Simulation summary

Calculations on W_Ga + H near the interface of amorphous Al2O3 on amorphous InGa3Zn2O8 (in the amorphous InGa3Zn2O8, 6.3 Å away from interface 1) with HSE06 (remark: one site in one model; includes a wider rearrangement of the stack; an unsure charge correction; not checked against measurements) yield a passivation reaction energy referenced to H2 molecules, with the Fermi level at mid-gap of amorphous InGa3Zn2O8 (negative = exothermic) of -2.88 eV. With HSE06, we obtain for V_O + H near the interface of a-SiO2 on a-InGaZnO4 (model 2) (in the amorphous SiO2, 1.8 Å away from interface 2) (remark: one site in one model; the passivant doesn't stay bonded at the defect; its depth differs with its charge; not checked against measurements) a passivation reaction energy referenced to H2 molecules, with the Fermi level at mid-gap of amorphous InGaZnO4 (negative = exothermic) of -1.21 eV.